Computed values

At the MS-B86bl level, a neutral N interstitial (N(i)) in hexagonal Y3O (space group P6_322) (simulation box of 24 atoms) shows a density of states within about 0.4 eV of the Fermi level of 1.080 states/eV per atom.

According to r2SCAN+SOC, tetragonal Cu2AgPt (space group P4/mmm) has a calculated band gap of 0.0 eV.

At the hybrid DFT (HSE06) level, a La-on-Sc substitution (La(Sc)) (site 2 of 2) in rhombohedral ScYO3 (space group R3) (1/8 substitution) shows a substitution energy of 0.4 eV.

According to DFT (PBEsol), orthorhombic AlMn4Ge (space group Pmc2_1) has a density of states within about 0.4 eV of the Fermi level of 0.922 states/eV per atom, a spin polarisation near the Fermi level of 15.88 % and a largest spin moment on one atom of 1.969 μB.